rev-vdW-DF2 predicts that Hf(NH$_{3}$)Cl* on Hf/N-terminated HfN(100) has a smallest bond length between Hf of the adsorbate and N of the surface of 2.11 Å, a shortest adsorbate-surface Hf-Hf bond length of 3.09 Å, a smallest bond length between Cl of the adsorbate and Hf of the surface of 2.69 Å, a Hf–Cl bond length in the adsorbate of 2.50 Å, a Hf–N bond length in the adsorbate of 2.36 Å and a N–H bond length in the adsorbate of 1.03 Å.